HSE06 run on chalcopyrite GaCuSe₂ (space group I4̄2d) finished: calculated largest Eg near the Fermi energy = 1.360 eV, calculated HOMO-LUMO energy gap ΔEHL = 1.360 eV [measured: band gap 1.73 eV (chalcopyrite, low temperature)]
r2SCAN run on Ag2CdSiS3Se (space group Cm), I substituting for Se, 1 in 4 finished: length of lattice vector a = 8.102 angstrom, b-axis lattice constant = 7.841 angstrom, c-axis length = 7.060 angstrom, average distance from the dopant site to its nearest neighbor = 2.846 angstrom, per-atom volume change ΔV/V0 = 2.022 %
PBEsol run on PdMn₂Hf₃(110) slab (space group P4/mmm), film thickness 9.0 Å finished: magnetic moment = 0.29 Bohr magnetons per atom
HSE06 run on TlYGeBr₆(112̄0) slab (space group P312), film thickness 3.6 Å (remark: doubtful: the cell's symmetry or starting geometry may have kept it from a lower structure) finished: mean distance to the closest neighbouring atom = 2.637 angstrom, separation of the film's two opposite outermost atomic planes = 3.480 angstrom, shortest interatomic distance = 2.422 angstrom
MS-B86bl run on SnNbTi₂(001) slab (space group Cmcm), film thickness 4.7 Å (remark: doubtful: the cells may differ in a second way, such as a distortion that only some of them made, so their differences needn't come from the stated change) finished: density of electronic states g(E) within roughly 0.2 eV on either side of the Fermi level = 1.193 states/eV per atom
LDA run on HfBaP₂(112̄0) slab (space group R3̄m), film thickness 9.7 Å (remark: doubtful: it includes the strain energy of another functional's geometry) finished: surface formation energy = 1.08 J/m²
r2SCAN run on fluorite-type PtSn2 (space group Fm-3m), Ir substituting for Pt, 1 in 8 finished: substitution energy = 0.25 eV
r2SCAN run on In₂Pd(100) slab (space group I4/mcm), film thickness 13.1 Å finished: work function φ = 3.85 eV
HSE12 run on Pt₆Ca₂Si₃ (space group P31m), Sn substitutional on Si, 1 in every 9 substituted finished: density of electronic states g(E) within roughly 0.4 eV on either side of the Fermi level = 0.276 states/eV per atom
HSE06+D3(BJ) run on PdSeS (space group P3m1), freestanding sheet, 5-layer stack finished: calculated bandgap = 0.00 eV [measured: bulk PdSeS (PdS2 type): band gap 0.65 eV]
optPBE-vdW run on In3NAsSb (space group Imm2), Cd substituting for In (site 1 of 3), 1 in 15 (remark: doubtful: it includes the strain energy of another functional's geometry) finished: substitution energy = -0.26 eV
PBEsol run on Ga₂Zn₂LaCa₂ (space group R3̄m) finished: density of electronic states g(E) within roughly 0.4 eV on either side of the Fermi level = 0.561 states/eV per atom
vdW-DF3-opt1 run on SnCsFBr₂(010) slab (space group P2₁/m), film thickness 13.1 Å (remark: doubtful: the cells may differ in a second way, such as a distortion that only some of them made, so their differences needn't come from the stated change) finished: calculated lowest direct bandgap = 3.065 eV
r2SCAN run on ordered Si₀.₂₅Ge₀.₇₅C (space group Amm2) finished: hole effective mass (harmonic mean over directions) = 0.842 mₑ, arithmetic mean of the Voigt and Reuss shear moduli = 137.1 GPa, VRH-averaged elastic modulus E = 329.5 GPa, mixing energy relative to SiC and GeC in the P42/mnm structure = 9.737 meV per atom, Poisson's ratio from the Hill-averaged bulk and shear moduli = 0.201, Vickers hardness predicted by an empirical model = 20.70 GPa
r2SCAN+D3(BJ) run on Mo₃W₂S₄Se₆ (space group Cm), freestanding sheet, 1 monolayer finished: mean distance to the closest neighbouring atom = 2.450 angstrom, thickness between the outermost atoms = 3.531 angstrom, length of lattice vector a = 3.251 angstrom, b-axis lattice constant = 28.10 angstrom
MS0 run on SnGe2 (space group Cmcm) finished: density of electronic states g(E) within roughly 0.4 eV on either side of the Fermi level = 0.178 states/eV per atom
rMS-RPBEl run on Mg2LaZn2 (space group I4/mmm), (100) surface, 6.5 Å film finished: work function φ = 3.15 eV
PBEsol run on Hg₆PbCdSe₈ (space group Pm) finished: formation enthalpy = -0.23 eV per atom
TM run on Al₆N₄AsP (space group Cm) finished: electron band mass = 0.37 mₑ
HSE06 run on NbLaCa₂O₆ (space group Pc) finished: calculated largest Eg near the Fermi energy = 5.176 eV, calculated HOMO-LUMO energy gap ΔEHL = 5.176 eV
r2SCAN run on In₄SbSe₃(100) slab (space group I4/mmm), film thickness 14.7 Å finished: mean distance to the closest neighbouring atom = 2.887 angstrom, separation of the film's two opposite outermost atomic planes = 12.21 angstrom, shortest interatomic distance = 2.839 angstrom
WC run on V3Al (space group Cmmm), (010) surface, 4.2 Å film (remark: doubtful: it includes the strain energy of another functional's geometry) finished: surface formation energy = 2.16 J/m²
HSE06 run on TaZrSi (space group P4/nmm) finished: density of electronic states g(E) within roughly 0.4 eV on either side of the Fermi level = 0.340 states/eV per atom
r2SCAN run on CuAu₄(100) slab (space group I4/m), film thickness 12.8 Å finished: work function φ = 4.95 eV
GW (G0W0@HSE06) run on Bi₄SiGeO₁₀ (space group Cm) finished: median energy of optical transitions = 8.688 eV
HISS run on ordered In₀.₅Al₀.₅Se(100) slab (space group P1̄), film thickness 9.9 Å finished: ionization potential = 5.35 eV
r2SCAN run on Ba3In2WO9 (space group P-3m1), neutral Ba vacancy (site 1 of 2), 45-atom cell finished: mean outward displacement of first-shell atoms from the defect site = 0.129 angstrom, largest displacement of a host atom = 0.193 angstrom
r2SCAN+SOC run on AlRuZr₄C₂ (space group P6̄m2) finished: density of electronic states g(E) within roughly 0.4 eV on either side of the Fermi level = 0.519 states/eV per atom
PBEsol run on In₂PdLa₃Mg₃ (space group P6̄2m) finished: density of electronic states g(E) within roughly 0.2 eV on either side of the Fermi level = 0.927 states/eV per atom, arithmetic mean of the Voigt and Reuss shear moduli = 24.60 GPa, VRH-averaged elastic modulus E = 63.91 GPa, elastic stiffness constant C11 = 75.82 GPa, elastic stiffness constant C12 = 31.24 GPa, elastic stiffness constant C13 = 46.50 GPa
LDA run on CaMgAl4 (space group F-43m), Cd substituting for Al, 6.25% Cd (remark: doubtful: the cell isn't fully relaxed) finished: density of electronic states g(E) within roughly 0.4 eV on either side of the Fermi level = 0.514 states/eV per atom
PBEsol run on La6As2S (space group C2/m) finished: density of electronic states g(E) within roughly 0.4 eV on either side of the Fermi level = 1.019 states/eV per atom, arithmetic mean of the Voigt and Reuss shear moduli = 22.62 GPa, VRH-averaged elastic modulus E = 58.82 GPa, highest Gamma-point phonon wavenumber of the calculated cell = 300.8 cm-1, Poisson's ratio from the Hill-averaged bulk and shear moduli = 0.300, vL (polycrystal) = 3.492 km/s
r2SCANh run on SnCdCu₂Te₄ (space group I4̄2m), Fe substitutional on Cd, 1 in every 4 substituted finished: calculated largest Eg near the Fermi energy = 0.419 eV, calculated HOMO-LUMO energy gap ΔEHL = 0.419 eV, total spin magnetic moment of the cell = 4 μB, maximum local spin moment = 3.502 μB